DFT results

DFT (r2SCAN) run on intermetallic KSrMg4 (F-43m) finished: electron-phonon coupling strength λ = 0.380, electronic mean free path ℓ at 300 K = 8.570 nm
DFT (r2SCAN) run on platinum cobalt oxide PtCoO2 (R-3m), +3% shear strain between [1-100] and [11-20] finished: electron-phonon coupling strength λ = 0.066, electronic mean free path ℓ at 300 K = 62.56 nm
DFT (r2SCAN) run on intermetallic Pt3Au (Cmmm) finished: electron-phonon coupling strength λ = 0.427, electronic mean free path ℓ at 300 K = 7.460 nm
DFT (r2SCAN) run on HfCu4Au (F-43m), on the lattice of HfNi4Au finished: electron-phonon coupling strength λ = 0.442, electronic mean free path ℓ at 300 K = 4.884 nm